## W5NbMo2 (Cmmm), in the unit cell of Ta2NbW5
DFT-PBEsol results
ΘD (elastic): 380.4 K